First-principles data

Q: What does mBJ give for AlCaGeO4F [C2/c]?
A: The CBM effective mass is 0.52 m_0.

Task: estimate the LAK result for HfBaP2O8 [C2/m].
Answer: CBM effective mass 0.74 m_0

Task: estimate the HLE16 result for ZnAgRbS2 [Cmme].
Answer: CBM effective mass 0.48 m_0

Q: What does PBEsol give for Ta2Pb2O7 [C2/m]?
A: The CBM effective mass is 1.01 m_0.

Task: estimate the HSE06 result for Al2HgCd3Ag2S8 [Pm].
Answer: CBM effective mass 0.21 m_0

Task: estimate the PBEsol+D3 result for ordered Ba0.75Sr0.25Po [Pm-3m].
Answer: CBM effective mass 0.27 m_0

Task: estimate the LDA result for a 2D sheet of TeAsCl [P63mc] (2 monolayers).
Answer: CBM effective mass 0.20 m_0

Task: estimate the LAK result for Y3LaO6 [R-3].
Answer: CBM effective mass 0.50 m_0